First-principles data

Na2CePuBr8 (P2/m) | r²SCAN+U | energy of formation: -1.98 eV/atom
Y3Mg4Cu4 (Immm) | r²SCAN | energy of formation: -0.14 eV/atom
Sc2CoP (Amm2) | r²SCAN | energy of formation: -0.96 eV/atom
SrPdV2O8 (P-3m1) | r²SCAN | energy of formation: -2.16 eV/atom